compound	system	theory	remark	core-level C 1s binding-energy shift (relative to C bonded to H and 2 C in gaseous pyridine, 1.39 and 1.39 Å from its heavy neighbours) [eV]
hydroxylated α-Al2O3(1-102), with 4.1 terminal OH and 4.1 bridging OH per nm²	C atom (bonded to H and 2 C; 3.2 Å above the adsorbate-free surface's top heavy atom) of intact adsorbed pyridine, coverage 0.82 per nm²	HSE06 ΔSCF on r²SCAN+rVV10 geometries	not checked against measurements	-0.34